DFT results

Compound, Symmetry, Case, Functional, Remark, Result
gaseous IrClBr, -, name: bromochloroiridium, CCSD(T)//ωB97X-D3(BJ), not checked against measurements, vertical ionization energy 9.81 eV; vertical electron affinity 3.01 eV; adiabatic electron affinity 3.12 eV; anion vertical detachment energy 3.23 eV
clean Ru(0001) surface, -, "Cl atom (bonded to Hf, and to 2 Ru of the surface; one of 2 alike) of intact adsorbed HfCp2Cl2, adsorbed at an areal density of 0.99/nm²", PBEsol ΔSCF on r2SCAN+rVV10 geometries, "not checked against measurements; at best metastable, as a reacted form is lower", "core-level Cl 2p3/2 binding-energy shift (relative to Cl bonded to Hf in gaseous HfCp2Cl2, after adding the adsorbate-free surface's work function) 0.19 eV"
"NH2/H-terminated Si(100)-(2×1) (one of each per dimer, all NH2 on the same side of the dimer row)", -, "band of the bend of NH bonded to Hf and Si (mixed with the wag of NH2 bonded to Si; the lower in wavenumber of 2 such; one mode per cell) at the reacting site after the step N-H* + HfCl4 → N-HfCl3* + HCl, slab model with a cell area of 1.2 nm²", rev-vdW-DF2, the product may have lower forms, harmonic wavenumber 454 cm-1
neutral Sn atom interacting with a neutral W atom in vacuum, -, "pair potential normalized to the Coulomb repulsion of the bare nuclei, lowest electronic state obtained", scalar-relativistic r2SCAN, "not checked against measurements; lacks spin-orbit coupling, which matters here", screening function (1.1 Å apart) 0.00378; screening function (1.2 Å apart) 0.00271; screening function (1.3 Å apart) 0.00194; screening function (1.4 Å apart) 0.00138; screening function (1.5 Å apart) 0.000966; screening function (1.6 Å apart) 0.000665
perovskite-type SrTiO3, -, "(001) layer strained to match the LaNiO3 lattice in plane, I4cm symmetry, referred to pseudocubic axes a ≤ b", DFT (LDA), not checked against measurements, lattice constant a 3.759 Å; lattice constant b 3.759 Å; lattice constant c 3.957 Å; volume per formula unit 55.91 Å³; mean bond angle at the anions that join octahedra 167.6 degrees
single F-for-O substitution in an amorphous oxide with cation composition In:Ga:Zn = 2:1:1, -, "EF at CBM, vs. ½F2 and ½O2, original O-site coordination: 1 Ga (1.87 Å) + 2 In (2.05, 2.14 Å)", HSE06 (relaxed in HSE06), a learned potential made the glass; not checked against measurements; one site in one model, formation energy (charge +1) -0.41 eV
ZrP2, Pnma, -, r2SCAN+rVV10//rev-vdW-DF2, not checked against measurements, harmonic free energy of formation at 200 °C (from solid Zr and black phosphorus) -1.099 eV/atom; harmonic free energy of formation at 300 °C (from solid Zr and black phosphorus) -1.094 eV/atom; harmonic free energy of formation at 400 °C (from solid Zr and black phosphorus) -1.089 eV/atom
*Mo(NH2)Br2 + *H → *Mo(NH2)Br + *HBr over Mo/N-terminated β-phase Mo2N(001), -, -, r2SCAN+rVV10//rev-vdW-DF2, "the same calculation in rev-vdW-DF2 missed its lab check; close to its periodic image, so may depend on the cell's size; no saddle, and the path may rise further", energy of the proposed path's top above the separately adsorbed reactants 2.38 eV
Al(EtCp) adsorbed on Al/Ir-terminated IrAl(110), -, -, optB88-vdW//rev-vdW-DF2, the same calculation in rev-vdW-DF2 missed its lab check, "adsorption energy (negative if bound) -3.52 eV; formation energy (against Al(s), CH4(g) and H2(g)) 4.20 eV"
HCl adsorbed on bare amorphous Al2O3, -, "coverage 0.90 per nm², reacted: split into Cl (on Al) and H (on O), 1 Cl-H bond opened", RPBE-D3//r2SCAN+rVV10, "not checked against measurements; one small patch, and a learned potential made the glass; other products may be lower", reactive adsorption energy from the gas (negative if exothermic) -2.15 eV
ferroelectric LiNbO3, "R3c, #161", "Ga_Nb, under the most favourable growth conditions for the dopant, Δμ_Ga = -3.7 eV and Δμ_Nb = -7.72 eV relative to the elemental phases", r2SCAN with HSE06 band edges, not checked against measurements, formation energy with Fermi level at valence band top (charge -2) 6.68 eV; formation energy with Fermi level in mid gap 1.65 eV
gas-phase reaction SiH3(GeH3) → SiH3 + GeH3, -, -, r2SCAN-D4//PBE0-D3(BJ), -, bond dissociation enthalpy at 298 K 287.0 kJ/mol